Simulation summary

a-InGaZnO4, Zn atom (bonded to 4 O; 3.88 Å from the defect) at an O vacancy (charge 0; the missing O was bonded to 1 Ga and 2 Zn; nearest metals Ga at 1.5 Å, Zn at 1.5 Å, Zn at 2.2 Å, Ga at 3.2 Å and Ga at 3.6 Å)
functional: r2SCAN
remark: not checked against measurements; a learned potential made the glass; with the core hole its sign may differ
Zn 1s binding energy shift in the initial-state approximation, relative to the Zn mean in the pristine film: -0.11 eV
initial-state Zn 1s core-level binding energy shift relative to the same atom in the defect-free structure: -0.06 eV